First-principles data

Task: estimate the LAK result for a neutral selenium vacancy in rhombohedral nickel(II) selenide (30-site supercell, μ_Se at the Se-rich limit) (remark: doubtful: it includes the strain energy of another functional's geometry).
Answer: E_f 1.32 eV

Q: What does PBE give for a neutral aluminum antisite on the iron site (13-fold site) in Fe6AlAsN2 (space group I-42m, No. 121) (vs. pure elements, 40 atoms/cell)?
A: The E_f is 0.68 eV.

Q: What does PBE give for a neutral Ga vacancy (site 2 of 2) in AlGaP2 (space group P-4m2) (24-atom cell, from the pure elements)?
A: The E_f is 4.41 eV.

Q: What does MACE-MPA-0 (machine-learned potential) give for a neutral Ti vacancy in TiTaSi4 (space group Amm2) (30-atom cell, from the pure elements)?
A: The E_f is 3.13 eV.

Q: What does rSCAN give for a neutral hydrogen self-interstitial in titanium monohydride (space group Fm-3m, No. 225) (54-site supercell, μ_H at the H-rich limit) (remark: doubtful: it includes the strain energy of another functional's geometry)?
A: The E_f is -0.45 eV.

Q: What does PET-MAD-S 1.6 (machine-learned potential) give for a neutral hafnium vacancy (next to 6 Se) in HfSSe (space group P-6m2, No. 187) (vs. pure elements, 24 atoms/cell) (remark: doubtful: it includes the strain energy of another functional's geometry)?
A: The E_f is 5.14 eV.

Q: What does PBE give for the neutral carbon interstitial in Zr2Al (space group I4/mcm, No. 140) (24-site supercell, μ_Al at the Al-rich limit)?
A: The E_f is -0.43 eV.

Task: estimate the r2SCAN result for a neutral indium antisite on the gallium site in ordered In0.75Ga0.25P (space group Cm, No. 8) (vs. pure elements, 32 atoms/cell).
Answer: E_f 0.13 eV

Task: estimate the PET-OMat-S (machine-learned potential) result for a neutral magnesium antisite on the aluminum site in MgInAlO4 (space group R3m, No. 160) (vs. pure elements, 28 atoms/cell).
Answer: E_f 2.72 eV

Task: estimate the vdW-DF-cx result for a neutral Te vacancy (next to 4 Bi and 2 Sb) in a sheet of BiSbSe2Te (20-atom cell, from the pure elements) (remark: doubtful: it includes the strain energy of another functional's geometry).
Answer: E_f 1.83 eV

Q: What does PET-MAD-S 1.6 (machine-learned potential) give for a neutral zirconium self-interstitial in Zr2InC MAX phase (vs. pure elements, 32 atoms/cell)?
A: The E_f is 3.38 eV.

Q: What does SevenNet-l3i5+D3(BJ) (machine-learned potential) give for a neutral indium vacancy (site 2 of 3) in ordered In0.6Ga0.2Al0.2N (space group R3m, No. 160) (vs. pure elements, 30 atoms/cell)?
A: The E_f is 6.33 eV.

Q: What does revPBE+D3(BJ) give for a neutral magnesium vacancy (next to 10 Cu and 2 Mg) in Mg3Cu5 (space group C222, No. 21) (32-site supercell, μ_Mg at the Mg-rich limit) (remark: doubtful: it includes the strain energy of another functional's geometry)?
A: The E_f is 1.76 eV.

Task: estimate the SevenNet-l3i5 (machine-learned potential) result for a neutral oxygen vacancy (site 2 of 3) in alpha-BiBO (vs. pure elements, 30 atoms/cell).
Answer: E_f 4.60 eV

Q: What does PBE give for a neutral lithium self-interstitial in body-centered cubic lithium metal (vs. pure elements, 54 atoms/cell) (remark: doubtful)?
A: The E_f is 0.55 eV.

Q: What does PBEsol give for a neutral germanium vacancy in Si2CGe (space group R3m, No. 160) (vs. pure elements, 28 atoms/cell) (remark: doubtful: it includes the strain energy of another functional's geometry)?
A: The E_f is -2.38 eV.

Task: estimate the LAK result for a neutral H interstitial in RuCuAl4 (space group R-3m) (24-atom cell, from the pure elements) (remark: doubtful: it includes the strain energy of another functional's geometry).
Answer: E_f 0.14 eV

Task: estimate the r2SCAN result for a neutral In vacancy in delafossite CuInO2 (space group R-3m) (28-atom cell, from the pure elements) (remark: doubtful: it includes the strain energy of another functional's geometry).
Answer: E_f 5.99 eV

Task: estimate the PET-MAD-S 1.6 (machine-learned potential) result for a neutral silicon vacancy (next to 3 Mo, 5 Si, 1 Ta and 1 W) in TaWMoSi6 (space group Fmm2, No. 42) (vs. pure elements, 27 atoms/cell).
Answer: E_f 2.14 eV

Q: What does PBE give for a neutral oxygen vacancy in BaNb3O6 (space group Cm, No. 8) (vs. pure elements, 30 atoms/cell) (remark: doubtful: it includes the strain energy of another functional's geometry)?
A: The E_f is 4.99 eV.

Task: estimate the SevenNet-l3i5 (machine-learned potential) result for a neutral Cu vacancy (next to 10 Au and 2 Cu) in Cu3Au5 (space group I4/mmm) (32-atom cell, Au-rich).
Answer: E_f 0.41 eV

Task: estimate the r2SCAN+D3(BJ) result for a neutral oxygen vacancy in Ba2TiSnO6 (space group Fm-3m, No. 225) (vs. pure elements, 30 atoms/cell).
Answer: E_f 4.31 eV

Task: estimate the LDA result for a neutral germanium self-interstitial in ordered Sn0.5Ge0.25Si0.25O2 (space group C2, No. 5) (vs. pure elements, 24 atoms/cell) (remark: doubtful: it includes the strain energy of another functional's geometry).
Answer: E_f 0.42 eV

Task: estimate the rev-vdW-DF2 result for the neutral carbon interstitial in ordered Hf0.75Zr0.25N (space group Pmmm, No. 47) (vs. pure elements, 32 atoms/cell) (remark: doubtful: it includes the strain energy of another functional's geometry).
Answer: E_f 4.25 eV